* Hg2Pt2Ga (space group Immm, #71): PET-OMat-S (machine-learned potential) volume 19.5 Å³ per atom
* SrP3 (space group C2/m): PET-OMat-S (machine-learned potential) volume 22.3 Å³ per atom